Computed values

At the rev-vdW-DF2 level, an adatom of chlorine on the ScSi(010) surface terminated by scandium atoms (axes c < a < b, 1.7 Cl atoms/nm², most stable site) shows a smallest of the three chlorine vibration frequencies in the rigid-lattice approximation of 75 cm-1, a vibrational wavenumber of Cl in the frozen host (intermediate mode of three) of 89 cm-1 and a Cl vibrational frequency (highest of three modes, frozen lattice) of 203 cm-1.